First-principles data

Formula, Symmetry, System, Functional, Density of states within about 0.4 eV of the Fermi energy [states/eV per atom]
Os2B3, P63/mmc, "Ag substituting for Os, 1 in 16", optB88-vdW, 0.197
HfPdGe, P63mc, "neutral Hf vacancy, 36-atom cell", rev-vdW-DF2, 0.393